First-principles data

Task: estimate the r2SCAN+rVV10 result for the band of the C-H stretch of CH3 bonded to N (the 3rd highest in wavenumber of 3 such; one mode per cell) at the reacting site after the step Ti(NMe2)4 → Ti(NMe2)3* + NMe2* on Ru(0001) with hcp-site O at one-quarter-monolayer coverage in a (2×2) arrangement (1.0 nm² cell) (remark: not checked against measurements; the product may have lower forms).
Answer: IIR per cell (E ⊥ surface) 40 km/mol

Task: estimate the r2SCAN ΔSCF on r2SCAN+rVV10 geometries result for a surface N atom (bonded to 3 H and Ga; donating 2 H bonds to N, donating an H bond to O; 0.1 Å below the adsorbate-free surface's top heavy atom) beside reacted acetic acid (split into C2H3O2 (with no bond to the surface) and H (on N)) on GaN(0001) with 75% NH2 and 25% NH3 on the top-layer Ga sites (coverage 0.95 per nm²) (remark: its lab check passed, but had no case like this; the slab has an unscreened polarization field; the slab's own field lowers the top's lines by roughly 0.2 eV against the substrate's; other products may be lower).
Answer: N 1s binding energy (referenced to the vacuum level of the adsorbate-free surface, calibrated to one measured line) 403.40 eV, N 1s binding energy shift relative to the substrate peak 2.46 eV and initial-state part of BE(N 1s) − BE(substrate N 1s) 0.92 eV

Q: What does DFT-r2SCAN give for a Zn atom (bonded to 5 O; to 4 O without the defect; 2.56 Å from the defect) at interstitial H (charge -1; as a hydroxyl; nearest metals Zn at 2.5 Å, Zn at 2.6 Å, In at 2.8 Å, Ga at 2.9 Å and Zn at 3.1 Å) in low-density a-InGaZnO4 (ρ = 5.24 g/cm³) (remark: not checked against measurements; a learned potential made the glass; the structure isn't a minimum in HSE06; metals trap two of the electrons, and in HSE06 such forms are almost never as stable as charge +1; without the cell's charged background, about 0.2 eV higher per unit of positive charge; with the core hole its sign may differ)?
A: The Zn 1s BE shift (initial state only) vs. mean Zn BE of the defect-free film is -0.05 eV and the Zn 1s binding energy shift in the initial-state approximation, relative to the same atom without the defect is -0.56 eV.

Task: estimate the binary-encounter-Bethe (BEB) theory on G0W0 levels//ωB97X-D3(BJ) result for gaseous Fe(dmbd) (name: (2,3-dimethylbutadiene)iron) (remark: not checked against measurements).
Answer: peak value of the total electron ionisation cross-section Q_ion 21.1 Å² and E(σ_max) for electron-impact ionization 76 eV

Q: What does r2SCAN+rVV10 give for the band of the bend of OH bonded to Si (mixed with the bend of OH bonded to Ge; the higher in wavenumber of 2 such; one mode per cell) at the reacting site before the step Ge-O-H* + HfCl4 → Ge-O-HfCl3* + HCl (earlier: GeCl4 binds at O-H and loses Cl as HCl, then H2O replaces the grafted group's Cl with OH, releasing HCl (three times)) on hydroxylated α-cristobalite SiO2(101) (single silanols, 4.9 OH/nm²) (1.6 nm² cell)?
A: The contribution of the assigned motion to the band is 54 %.

Task: estimate the optB86b-vdW on r2SCAN geometries result for vacancy-assisted magnesium migration in ScAl (space group Pm-3m) (on Sc's site, paired with a vacancy of Sc) (remark: the same calculation in r2SCAN missed its lab check; the whole cell distorts, so it may depend on the cell's size; an upper bound).
Answer: activation energy of diffusion at a fixed vacancy concentration 1.51 eV

Task: estimate the DFT-HSE06 result for interstitial C near the interface of Al2O3 on 4H-SiC(0001) (0.5 Å into the amorphous Al2O3 from interface 2, the C face, (000-1), of 4H-SiC against Al2O3, bonded to 1 C + 3 Si at charge +2, bonded to 2 Al + 1 C + 1 Si at charge -4) (remark: one site in one model; includes a wider rearrangement of the stack; its depth differs with its charge; this method missed its lab check).
Answer: trap energy ET − EV for the +2/0 transition, with EV of 4H-SiC 0.89 eV, depth of the +2/0 charge transition level below the conduction band edge of 4H-SiC 2.24 eV, (+2/0) charge transition level above the VBM of amorphous Al2O3 3.30 eV and energy from the +2/0 transition level up to the amorphous Al2O3 CBM 2.14 eV

Q: What does r2SCAN on HSE06 geometries give for the Si_N-Ti_Si complex in beta-silicon nitride (charge 0, spin 1/2, on the N site with 3 Si at a mean 1.73 Å, about Cs symmetry, nucleus: Si with 4 N at 1.71 to 1.75 Å, 3.48 Å from the atom with the most spin, mean of 2 alike) (remark: the isotropic part lacks core polarization)?
A: The isotropic hyperfine constant a(²⁹Si) is -14.8 MHz and the axial spin-dipolar term b of the ²⁹Si A-tensor (A∥ = a_iso + 2b) is -0.89 MHz.